{"formula": "LaBaF₅", "sg": "C2/c, no. 15", "xc": "TASK", "calculated Eg^dir − Eg (TASK) [eV]": 0.03}
{"formula": "RhAlZn₃O₆", "sg": "R3m, no. 160", "xc": "hybrid DFT (HSE06)", "calculated lowest direct bandgap [eV]": 2.87}
{"formula": "Ca2Ga2SeS4", "sg": "P-3m1", "xc": "TASK", "calculated Eg^dir − Eg (TASK) [eV]": 0.00}
{"formula": "Al₃CuSb₂Te₂", "sg": "P-4m2, no. 115", "xc": "hybrid DFT (HSE06)", "HSE06 lattice thermal conductivity in the a direction at 300 K from the phonon BTE [W m-1 K-1]": 16.20, "BTE-calculated LTC along the b axis at 300 K using HSE06 [W m-1 K-1]": 16.20, "lattice thermal cond. κ_latt ∥ c (T = 300 K, HSE06, Boltzmann eq.) [W m-1 K-1]": 9.66, "phonon mean free path at 50% cumulative lattice thermal conductivity at 300 K (BTE, HSE06) [nm]": 140.3, "mean lattice contribution to the thermal conductivity at 300 K with all elements monoisotopic (Boltzmann equation, HSE06) [W m-1 K-1]": 14.38, "HSE06-BTE ratio of four-phonon to total scattering for heat-conducting modes at T = 300 K [%]": 16.9}
{"formula": "Cd₂CaP₂", "sg": "P-3m1, no. 164", "case": "temperature: 300, carriers: electrons, doping: 19", "xc": "DFT (r2SCAN)", "polar phonon effective energy ħω_eff [meV]": 36, "longitudinal modulus used as AMSET input [GPa]": 113}
{"formula": "(31-1)-oriented ordered Ta₀.₅Nb₀.₅C surface", "sg": "C2/m, no. 12", "xc": "DFT (r2SCAN)", "specific surface energy [J/m²]": 1.64}
{"formula": "ZnLi₂SiS₄", "sg": "Pc, no. 7", "case": "temperature: 300, mass of: Si, mass: 118.7", "xc": "Boltzmann equation in r²SCAN, with Si's mass set to 118.7", "r2SCAN Boltzmann-transport lattice thermal conductivity κ_lat at 300 K, averaged over x, y and z, with the mass of one element artificially changed [W m-1 K-1]": 7.94, "phonon thermal conductivity κph in the highest-κ direction at 300 K, from the Boltzmann equation with r2SCAN and a modified mass for one element [W m-1 K-1]": 8.94, "lattice thermal conductivity along the least conductive direction at 300 K (BTE, r2SCAN, one element's atomic mass modified) [W m-1 K-1]": 7.09, "κ_lat anisotropy ratio (max/min) at 300 K from the r2SCAN phonon BTE with mass substitution on a single element": 1.26, "orientationally averaged lattice thermal conductivity κl at 300 K with monoisotopic elements and mass substitution on one species (Peierls–Boltzmann equation, r2SCAN) [W m-1 K-1]": 8.10, "mean relative phonon linewidth at 300 K (BTE, r2SCAN, one element's mass changed) [%]": 1.47}
{"formula": "HgCu₂SiTe₂Se₂", "sg": "C2, no. 5", "xc": "hybrid DFT (HSE06)", "mean atomic volume [Å3/atom]": 25.4}
{"formula": "CuDy₃SiS₇", "sg": "P6₃, no. 173", "xc": "an optimally tuned hybrid", "remark": "4f levels left out", "calculated bandgap energy [eV]": 3.12}
{"formula": "MoCa₃O₆", "sg": "R-3, no. 148", "xc": "hybrid DFT (HSE06)", "calculated lowest direct bandgap [eV]": 4.02}
{"formula": "triclinic Mo₂Ag₂O₇", "xc": "r²SCAN+rVV10", "bulk modulus B0 [GPa]": 71}
{"formula": "rock-salt InAs", "sg": "Fm-3m", "xc": "r²SCAN, for the best-conducting or the mean polarisation", "lowest plasmon energy ħω_p (highest-conductivity or averaged polarization) [eV]": 1.43}
{"formula": "SnNb2O6", "sg": "C2/c", "xc": "r²SCANh, of the electrons alone, at long wavelengths", "birefringence Δn": 0.255, "refraction index": 2.412}
{"formula": "V₃CP", "sg": "Cmcm, no. 63", "xc": "phonons alone in r²SCAN, at 300 K", "electron mean free path λ at 300 K (r2SCAN) [nm]": 2.3}
{"formula": "ottemannite Sn₂S₃", "sg": "Pnma, no. 62", "case": "temperature: 600, carriers: holes, doping: 19", "xc": "strained cells' stresses (r²SCAN+rVV10)", "longitudinal modulus used as AMSET input [GPa]": 56}
{"formula": "(210)-oriented cotunnite-type BaI₂ surface", "xc": "r²SCAN+rVV10", "specific surface energy [J/m²]": 0.32}
{"formula": "Fe₅P₄O₁₆", "sg": "P-1, no. 2", "xc": "r²SCAN+U", "lowest optical phonon frequency [1/cm]": 81}
{"formula": "Ca14CuHgO16", "sg": "Pmmm", "xc": "r²SCAN+U", "heat of formation [eV atom⁻¹]": -2.94}
{"formula": "gugiaite (BeCa₂Si₂O₇)", "xc": "r²SCAN, of the electrons alone, at long wavelengths", "birefringence Δn": 0.014, "refraction index": 1.689, "experiment": "refractive index = 1.664 (gugiaite, at 589 nm, single value)"}
{"formula": "W₂CuGdO₈", "sg": "P-1, no. 2", "xc": "r²SCAN+U with the gap of HSE06, with independent particles", "extinction coefficient k of the film at 248 nm": 0.16, "film n at 248 nm": 2.17}
{"formula": "VCrB4", "sg": "P6/mmm", "xc": "DFT (r2SCAN)", "calculated bandgap energy [eV]": 0.00}
{"formula": "tetragonal BiOBr", "sg": "P4/nmm", "xc": "r²SCAN+rVV10", "κ_lat along the highest-conductivity axis (T = 300 K, r2SCAN+rVV10) [W m-1 K-1]": 4.88}
{"formula": "Bi2Te2Se", "sg": "R-3m", "xc": "HSE06+D3", "calculated bandgap energy [eV]": 0.39, "experiment": "band gap = 0.3 eV"}
{"formula": "Ag₅LaBa₂Se₆", "sg": "C2/m, no. 12", "xc": "HSE06, with r²SCAN's spin-orbit correction", "calculated photodiode band gap [eV]": 1.98}
{"formula": "ordered ZnSe₀.₈S₀.₂", "sg": "P3m1, no. 156", "xc": "r²SCAN+rVV10", "heat of formation [eV atom⁻¹]": -0.85}
{"formula": "C49 HfSi₂", "xc": "r²SCAN+rVV10", "heat of formation [eV atom⁻¹]": -0.59}
{"formula": "SnLaO", "sg": "P4/nmm, no. 129", "xc": "Boltzmann equation in r²SCAN+rVV10", "remark": "without scattering by electrons; metallic, and in good metals electrons carry most of the heat; the lattice part leaves out scattering by electrons, so may be too high", "Wiedemann–Franz estimate of the electron thermal conductivity in r2SCAN at 300 K [W m-1 K-1]": 16.00, "ratio of largest to smallest principal lattice thermal conductivity at 300 K from the phonon Boltzmann equation at the r²SCAN level": 4.20, "lowest directional κL at 300 K (r2SCAN, phonon BTE) [W m-1 K-1]": 1.00, "directionally averaged lattice thermal conductivity κL at 300 K from the r2SCAN phonon BTE [W m-1 K-1]": 3.13}
{"formula": "coesite (SiO₂)", "case": "(010) face, alt. termination", "xc": "DFT (r2SCAN)", "remark": "may be polar", "specific surface energy [J/m²]": 2.57, "experiment": "SiO2 (amorphous): mean surface energy = 0.259 J/m² (296 K, surface in air, HF solution calorimetry)"}
{"formula": "AlInSeS₂", "sg": "Cc, no. 9", "xc": "DFT (r2SCAN)", "density [g cm⁻³]": 3.63, "energy above the convex hull of competing phases [meV/atom]": 50, "cohesive energy of the solid [eV atom⁻¹]": 3.82}
{"formula": "AgZn2InS4", "sg": "I-42m", "xc": "strained cells' levels (r²SCAN, without spin-orbit coupling)", "deformation potential Ξ of the conduction band [eV]": 5.1}
{"formula": "Co₄ThPr", "sg": "Pmmm, no. 47", "xc": "DFT (r2SCAN)", "mean atomic volume [Å3/atom]": 18.9}
{"formula": "SmMn6Sn4Ge2", "sg": "P6/mmm", "xc": "r²SCAN+DMFT at 600 K with a fixed double counting, paramagnetic, with an assumed rate for phonons", "electrical resistivity at 600 K from dynamical mean-field theory [μΩ·cm]": 230, "Seebeck coefficient S of the paramagnetic phase at T = 600 K from DMFT [uV/K]": -5}